Simulation summary

At the PBE against the same mixture level, C₄Th in C2/m, No. 12 (compare: mixture) shows an E(compound) − E(competing-phase mixture) in DFT-PBE of 88 meV/atom. At the PBE against the same mixture level, tetragonal platinous oxide (compare: mixture) shows an E(compound) − E(competing-phase mixture) in DFT-PBE of 155 meV/atom. According to PBE against the same mixture, AlFe₂Ru in F4̄3m, No. 216 (compare: mixture) has an E(compound) − E(competing-phase mixture) in DFT-PBE of 111 meV/atom. According to PBE against the same mixture, GaHg₈Lu in R3̄m, No. 166 (compare: mixture) has an E(compound) − E(competing-phase mixture) in DFT-PBE of 79 meV/atom. According to PBE against the same mixture, AlCo₂Ge₂ in P3̄m1, No. 164 (compare: mixture) has an E(compound) − E(competing-phase mixture) in DFT-PBE of 30 meV/atom. At the PBE against the same mixture level, Mo2BC in Cmcm (compare: mixture) shows an E(compound) − E(competing-phase mixture) in DFT-PBE of 50 meV/atom. According to PBE against the same mixture, NiSbSr in P6̄m2, No. 187 (compare: mixture) has an E(compound) − E(competing-phase mixture) in DFT-PBE of 14 meV/atom. According to PBE against the same mixture, B₂C₂Ti₃ in R3̄m, No. 166 (compare: mixture) has an E(compound) − E(competing-phase mixture) in DFT-PBE of 6 meV/atom. According to PBE against the same mixture, Sr2Pd2GeP in P-6m2 (compare: mixture) has an E(compound) − E(competing-phase mixture) in DFT-PBE of 36 meV/atom. According to PBE against the same mixture, BrNTa in Pmmn, No. 59 (compare: mixture) has an E(compound) − E(competing-phase mixture) in DFT-PBE of 43 meV/atom.